Simulation summary

aqueous [SiO(H2SiO4)(OH)2]²⁻, tetrahedral, singlet, ligand bound by 1 O, protonated at O ×2; ligand, in any protonation state: silicate; ωB97M-V/SMD//B3LYP-D4 with no outer waters; Wiberg bond order from Si to the ligand's O 0.65; Wiberg bond order from Si to oxo 1.10; lowest Wiberg bond order from Si to hydroxide 0.65; highest Wiberg bond order from Si to hydroxide 0.69